Relaxed structures from a DFT study of interstitial H near the interface of SiO2 on 4H-SiC(1-100)

They can include metastable forms and reference structures, such as a clean host or a free molecule. Learned potentials proposed many of the starting structures, and made any amorphous part.

A periodic cell (C160H9O138Si224, net moment 1 μB), relaxed in HSE06:
531
Lattice="12.3112 10.0772 0 -12.3112 10.0772 0 -0.1149 0.7693 25.09" pbc="T T T"
C 4.61 7.189 0.145
Si -4.692 5.196 0.205
Si 4.528 5.277 0.179
C 7.773 7.072 0.194
C -7.714 7.188 0.2
C 1.473 7.181 0.216
H -9.275 10.024 0.2
H 3.033 10.031 0.177
Si -4.679 15.243 0.2
Si 4.526 15.355 0.206
Si 1.472 5.291 0.312
Si 1.478 15.37 0.332
C 1.485 17.26 0.264
Si -1.581 5.142 0.362
C -1.602 7.033 0.35
Si -1.562 15.222 0.378
C -1.566 17.113 0.39
C -4.661 7.024 0.513
Si 6.167 7.77 1.05
Si 3.022 2.787 1.128
C -3.167 4.545 1.147
Si 3.049 7.76 1.114
Si 6.092 12.765 1.148
Si 3.024 12.862 1.131
C 6.07 14.645 1.061
C -6.234 14.651 1.058
Si -3.132 2.701 1.241
Si -0.022 2.651 1.172
C -0.018 4.539 1.178
C 3.03 4.68 1.186
Si -9.265 7.76 1.159
Si -6.204 7.765 1.17
Si -3.122 7.758 1.198
Si -0.05 7.753 1.173
Si 9.214 7.758 1.21
C -9.272 9.629 1.225
C -0.084 9.634 1.202
C 3.04 9.627 1.198
C -6.157 9.65 1.215
C -3.123 9.656 1.215
C 6.167 9.652 1.169
C 9.192 9.653 1.198
Si -0.02 12.723 1.171
Si -6.213 12.765 1.157
C -3.159 14.617 1.151
C -0.01 14.61 1.193
C 3.029 14.753 1.205
Si -0.033 17.837 1.208
C -0.079 19.715 1.216
Si -3.132 12.775 1.252
C 1.526 2.09 2.04
Si 1.496 10.266 2.046
Si 4.589 10.277 2.026
C -7.766 12.182 2.013
C 1.526 12.16 2.036
C 4.545 12.174 2.011
C -1.573 2.083 2.084
Si -10.817 10.274 2.061
Si -7.732 10.285 2.057
Si -4.651 10.267 2.125
Si -1.587 10.261 2.117
Si 7.662 10.267 2.101
Si 10.72 10.266 2.112
C -4.681 12.163 2.09
C -1.571 12.156 2.083
C 7.628 12.162 2.078
Si -6.211 5.217 2.893
Si -3.137 5.219 2.925
Si 6.108 5.217 2.88
Si 3.04 5.253 2.949
C -6.209 7.116 2.945
C -0.033 7.102 2.938
C 3.048 7.14 2.909
C 6.148 7.116 2.851
Si -3.133 15.29 2.931
C 3.042 17.215 2.946
Si -0.034 5.202 2.951
C -3.104 7.115 2.966
Si -0.03 15.277 2.963
Si 3.039 15.327 2.967
C -3.107 17.185 2.958
C -0.03 17.177 2.963
Si -1.575 2.707 3.842
Si 1.508 2.71 3.822
C -4.672 4.597 3.811
C -1.588 4.594 3.822
C 1.507 4.599 3.843
C 4.581 4.603 3.807
Si -4.655 7.733 3.836
Si -1.566 7.732 3.845
Si 1.508 7.746 3.819
Si 7.659 7.736 3.815
Si -7.736 7.754 3.836
Si 4.599 7.752 3.778
C -10.818 9.637 3.838
C -7.729 9.644 3.833
C 1.496 9.634 3.824
C 4.592 9.639 3.806
Si -7.746 12.79 3.805
Si -4.664 12.785 3.845
Si -1.573 12.781 3.844
Si 1.51 12.781 3.821
Si 4.565 12.784 3.803
Si 7.647 12.785 3.835
C -4.671 14.672 3.81
C -1.587 14.668 3.827
C 4.578 14.672 3.819
Si -1.569 17.81 3.848
Si 1.504 17.825 3.844
C -4.648 9.623 3.872
C -1.576 9.621 3.868
C 7.664 9.623 3.854
C 10.731 9.622 3.866
C 1.507 14.671 3.855
Si -0.038 0.187 4.732
C -0.035 2.084 4.714
Si -9.274 10.266 4.716
Si -6.194 10.265 4.725
Si -3.109 10.259 4.747
Si -0.032 10.261 4.729
Si 3.044 10.259 4.7
Si 6.119 10.264 4.71
Si 9.198 10.261 4.74
C -9.274 12.162 4.705
C -6.206 12.159 4.697
C -3.114 12.156 4.725
C -0.033 12.158 4.714
C 3.039 12.154 4.703
C 6.107 12.157 4.694
C 9.195 12.158 4.721
Si -4.657 5.226 5.593
Si -1.578 5.226 5.599
Si 1.501 5.228 5.617
Si 4.583 5.229 5.583
C -7.73 7.122 5.609
C -4.646 7.118 5.608
C -1.566 7.116 5.617
C 1.507 7.122 5.604
C 4.593 7.125 5.568
C 7.662 7.119 5.592
Si -4.658 15.305 5.59
Si -1.579 15.303 5.603
Si 1.5 15.303 5.626
Si 4.581 15.303 5.595
C -1.571 17.193 5.618
C 1.504 17.198 5.623
Si -0.041 2.709 6.485
Si 3.036 2.708 6.474
C -3.11 4.596 6.484
C -0.047 4.598 6.498
C 3.048 4.598 6.494
Si -6.184 7.744 6.487
Si -3.105 7.743 6.499
Si -0.033 7.742 6.504
Si 3.054 7.742 6.479
Si 6.128 7.746 6.471
C -9.273 9.632 6.491
C -6.185 9.632 6.492
C -3.1 9.631 6.513
C -0.033 9.63 6.501
C 3.042 9.63 6.479
C 6.126 9.633 6.481
C 9.207 9.633 6.507
Si -6.193 12.783 6.463
Si -3.106 12.783 6.496
Si -0.04 12.784 6.486
Si 3.036 12.781 6.473
Si 6.119 12.781 6.46
Si 9.204 12.784 6.493
C -6.197 14.67 6.465
C -3.112 14.673 6.484
C -0.049 14.673 6.502
C 3.046 14.671 6.502
C 6.115 14.669 6.47
Si -3.11 17.822 6.493
Si -0.039 17.82 6.511
Si 3.046 17.82 6.503
C -0.037 19.709 6.504
C -7.73 12.156 7.326
C 4.583 12.154 7.325
C -1.566 2.089 7.396
C 1.49 2.082 7.357
Si -10.813 10.265 7.381
Si -7.729 10.261 7.36
Si -4.643 10.264 7.376
Si -1.562 10.266 7.4
Si 1.503 10.262 7.376
Si 4.584 10.26 7.353
Si 7.666 10.265 7.371
Si 10.745 10.268 7.399
C -4.653 12.157 7.352
C -1.565 12.165 7.397
C 1.491 12.156 7.357
C 7.658 12.158 7.351
C 6.14 7.117 8.24
Si -6.194 15.303 8.231
Si 6.119 15.302 8.236
Si -3.105 5.229 8.263
Si -0.053 5.227 8.281
Si 3.05 5.224 8.28
C -6.17 7.116 8.253
C -3.101 7.121 8.273
C -0.04 7.119 8.288
C 3.058 7.118 8.266
Si -3.106 15.307 8.262
Si -0.055 15.304 8.283
Si 3.049 15.3 8.286
C -3.105 17.199 8.268
C -0.043 17.196 8.293
C 3.055 17.194 8.283
Si 1.482 2.699 9.124
C -4.657 4.595 9.094
C 1.486 4.589 9.146
Si -7.692 7.732 9.148
Si 4.619 7.733 9.138
Si 7.67 7.75 9.148
C -7.718 9.616 9.123
C -4.631 9.633 9.146
C 4.593 9.616 9.117
C 7.678 9.634 9.142
Si -7.723 12.783 9.076
Si -4.651 12.785 9.117
Si 1.482 12.775 9.124
Si 4.589 12.782 9.076
Si 7.66 12.785 9.117
C -4.659 14.673 9.091
C 1.484 14.665 9.149
Si -1.563 2.714 9.184
C -1.586 4.606 9.21
C 4.605 4.595 9.163
Si -4.637 7.748 9.154
Si -1.581 7.748 9.185
Si 1.511 7.743 9.151
C -10.815 9.631 9.158
C -1.554 9.638 9.178
C 1.499 9.63 9.154
C 10.753 9.639 9.176
Si -1.562 12.791 9.184
C -1.588 14.683 9.209
C 4.605 14.671 9.167
Si -1.586 17.827 9.184
Si 1.507 17.821 9.157
C -9.264 12.123 9.904
C -6.204 12.147 9.949
C 3.049 12.124 9.905
Si -9.255 10.227 10.006
Si 3.058 10.227 10.004
Si -6.184 10.264 9.99
Si -3.095 10.274 10.045
Si 6.126 10.265 9.987
Si 9.214 10.275 10.043
C 6.107 12.147 9.95
C -3.118 12.157 10.013
C 9.192 12.158 10.015
C -0.018 2.099 10.105
Si -0.024 10.271 10.086
C -0.017 12.175 10.106
Si -0.026 20.351 10.085
Si -4.663 5.235 10.839
Si -4.664 15.313 10.835
Si 1.479 5.235 10.912
C -7.645 7.114 10.932
C -4.63 7.134 10.936
C 1.517 7.126 10.927
C 4.666 7.114 10.923
C 7.679 7.135 10.931
Si 1.479 15.314 10.913
C 1.516 17.204 10.93
Si 4.647 5.22 10.972
Si -1.595 5.257 11.016
C -1.6 7.151 10.992
Si -1.596 15.336 11.013
Si 4.647 15.297 10.976
C -1.603 17.23 10.99
Si -9.278 12.776 11.599
Si 3.034 12.778 11.6
C 3.032 4.586 11.731
Si -6.243 12.754 11.698
Si 6.067 12.754 11.7
C 3.032 14.666 11.733
C -3.192 4.564 11.777
Si 3.11 7.696 11.765
Si -6.134 7.806 11.83
Si -0.03 7.762 11.806
Si 6.175 7.806 11.826
C -9.236 9.568 11.787
C 3.074 9.569 11.785
C -6.172 9.679 11.755
C -3.087 9.698 11.835
C 6.138 9.68 11.752
C 9.221 9.698 11.833
Si -3.102 12.763 11.781
Si 9.208 12.763 11.785
C -6.103 14.626 11.843
C -3.191 14.642 11.77
C 6.207 14.626 11.846
Si -0.031 17.845 11.801
Si 3.109 17.773 11.771
Si -0.013 2.752 11.921
C -0.047 4.648 11.923
Si -3.136 7.821 11.871
C -0.017 9.626 11.885
Si -0.013 12.832 11.92
C -0.048 14.73 11.921
Si -3.14 17.899 11.868
C -0.018 19.707 11.881
C 1.616 2.05 12.649
Si -7.719 10.281 12.639
Si 4.592 10.281 12.638
C 1.616 12.131 12.647
C -7.796 12.17 12.57
C -4.707 12.2 12.621
C 4.514 12.17 12.573
C 7.602 12.2 12.625
C -1.578 2.088 12.708
Si -10.738 10.221 12.688
Si 1.574 10.225 12.685
Si -4.662 10.334 12.662
Si 7.647 10.334 12.662
C -1.577 12.168 12.705
Si -1.546 10.297 12.791
Si 10.763 10.294 12.79
O -3.616 4.943 13.129
O -3.612 15.019 13.122
O 3.282 6.922 13.215
O 3.277 17.001 13.223
O -0.075 7.1 13.305
O -0.067 17.191 13.3
Si 2.988 5.334 13.433
Si 2.986 15.411 13.437
O -5.921 7.511 13.459
O 6.386 7.51 13.455
O -3.337 7.572 13.502
Si -5.15 14.522 13.5
Si 7.155 14.523 13.506
O -3.342 17.646 13.498
Si 0.083 5.506 13.61
Si 0.083 15.597 13.602
H -1.648 2.479 13.731
H -1.647 12.559 13.729
O 2.13 2.528 13.926
O 2.127 12.605 13.926
O -4.995 12.912 13.859
O 7.314 12.913 13.862
H -7.679 9.834 14.045
H 4.632 9.833 14.043
Si -8.541 12.859 14.103
Si 3.767 12.857 14.107
O 1.566 5.247 14.179
O -10.563 9.708 14.215
O -4.698 9.732 14.178
O 1.746 9.731 14.219
O 7.609 9.73 14.177
O 1.561 15.324 14.178
O 4.007 4.405 14.301
Si -4.649 8.106 14.33
Si 7.659 8.104 14.329
O 4.001 14.48 14.307
O 10.833 9.835 14.364
O -1.476 9.852 14.37
O -5.672 5.122 14.842
O -0.912 5.089 14.81
O -5.653 15.199 14.838
O -0.924 15.216 14.8
O -8.085 12.165 15.46
O 4.217 12.159 15.465
O 2.811 7.746 15.727
Si 1.784 9.008 15.66
Si 1.786 19.078 15.665
O 2.808 17.813 15.766
O -4.641 7.835 15.924
O 7.669 7.832 15.923
Si -1.105 9.422 15.892
Si -1.108 19.49 15.889
O 0.257 8.54 15.951
O 0.258 18.612 15.957
Si -0.94 14.762 16.347
O -1.263 3.087 16.445
Si -0.95 4.673 16.371
O 5.112 6.42 16.422
O -1.211 13.165 16.35
Si -6.174 15.244 16.36
Si 6.128 15.238 16.369
O -7.213 6.41 16.461
O -2.327 8.666 16.595
O -2.332 18.739 16.596
O -9.995 10.102 16.741
Si -8.292 7.534 16.84
Si 4.022 7.533 16.795
O 2.308 10.089 16.759
O -0.789 10.692 16.828
O 11.517 10.689 16.807
Si -8.083 12.922 16.89
Si 4.228 12.912 16.897
O -6.803 13.874 16.94
O 5.514 13.859 16.945
O 4.658 9.032 17.046
O 2.976 3.849 17.059
O 0.476 4.915 17.137
O -2.156 5.429 17.111
O -7.653 9.035 17.068
O 2.986 13.93 17.067
O 0.482 15.004 17.123
O -2.152 15.477 17.114
O -4.855 5.265 17.231
Si -3.774 8.342 17.235
Si 8.532 8.341 17.237
O -4.854 15.336 17.235
Si -0.577 12.139 17.424
Si -0.589 2.031 17.467
O 0.964 2.409 17.692
Si 3.632 10.143 17.704
Si -8.68 10.161 17.698
O 0.972 12.505 17.703
Si 1.565 3.908 17.818
Si 1.572 14.008 17.819
O 4.21 11.645 17.91
O -8.09 11.658 17.902
Si -3.495 5.519 18.01
O -4.475 9.621 17.992
O 7.819 9.619 17.987
Si -3.491 15.588 18.011
O 3.315 7.104 18.191
O -3.609 7.128 18.33
O -3.606 17.199 18.326
O 3.323 17.209 18.251
O -1.238 2.16 18.932
O -1.273 12.365 18.858
O -3.437 4.363 19.159
O -9.062 9.63 19.179
O 3.28 9.575 19.182
O -3.43 14.436 19.165
O 1.88 14.433 19.345
O 1.87 4.294 19.354
Si 3.49 7.999 19.53
Si -4.181 10.18 19.519
Si 8.073 10.201 19.515
Si -8.884 8.065 19.575
O -2.59 9.799 19.583
O 9.648 9.808 19.636
O -4.343 11.835 19.81
O 7.919 11.856 19.785
O 5.002 7.765 20.022
O -0.2 8.281 20.016
O -7.392 7.854 20.14
Si -3.698 13.311 20.331
Si 8.567 13.322 20.324
O -0.519 18.306 20.332
Si -0.955 12.314 20.447
Si -1.004 2.197 20.533
O -5.157 9.296 20.525
O 7.106 9.318 20.52
Si -1.308 9.395 20.489
O 2.188 17.757 20.514
O 2.359 7.543 20.559
Si 1.253 4.364 20.843
O -0.561 10.792 20.828
Si 1.273 14.478 20.84
Si -1.575 19.481 20.754
O 0.207 3.145 21.009
O 0.49 5.797 20.966
Si 0.808 7.389 20.964
O 0.235 13.254 20.97
O 0.478 15.883 21.009
O -2.387 2.81 21.093
Si -6.114 8.068 21.109
Si 6.189 8.063 21.066
O 11.568 10.765 21.068
O -2.336 12.854 21.087
Si 0.697 17.485 21.063
O -5.359 6.635 21.233
O 6.996 6.67 21.282
O -4.461 14.235 21.468
O 7.782 14.228 21.453
O -1.999 8.757 21.751
O 2.456 4.157 21.942
O 9.756 8.948 21.947
O 2.471 14.267 21.943
Si -4.465 5.631 22.152
O -2.973 6.325 22.244
Si -4.458 15.705 22.19
O -3.024 16.488 22.385
O 0.662 7.948 22.468
O -6.818 8.329 22.544
O 5.45 8.334 22.474
O 0.651 17.995 22.582
Si -2.704 7.833 22.805
O -4.19 8.379 23.121
O 2.934 9.008 23.142
Si -2.896 17.963 23.08
O -9.362 8.975 23.168
H -4.367 9.318 23.277
Si 2.745 4.511 23.494
Si 2.749 14.606 23.502
Si 1.394 8.798 23.617
Si -7.823 8.905 23.647
Si 4.478 8.927 23.599
O -4.925 5.529 23.717
O -11.538 10.308 23.718
O 0.736 10.301 23.682
O 4.997 10.479 23.733
O -4.966 15.526 23.732
Si 1.415 18.877 23.677
O 4.095 5.415 23.764
O -7.321 10.469 23.767
O 4.092 15.517 23.779
O 1.457 5.42 23.904
O 8.027 8.228 23.908
O -4.657 10.897 23.914
O -1.839 10.936 23.909
O 10.495 10.945 23.918
O 7.656 10.975 23.881
O 1.457 15.505 23.922
H -1.643 5.48 24.047
O -1.683 8.091 24.042
H -1.623 15.572 24.06
O -1.639 18.196 24.079
Si -0.33 1.036 24.59
O 2.857 3.267 24.572
Si -0.342 11.11 24.578
Si -6.149 11.168 24.615
Si 6.179 11.192 24.567
Si 9.073 11.287 24.625
O 2.857 13.355 24.572
Si -3.233 11.286 24.658
O -0.097 2.653 24.787
O -0.114 12.726 24.782
O -6.323 12.777 24.774
O 5.958 12.798 24.76
O -3.263 12.9 24.837
O 9.08 12.905 24.833
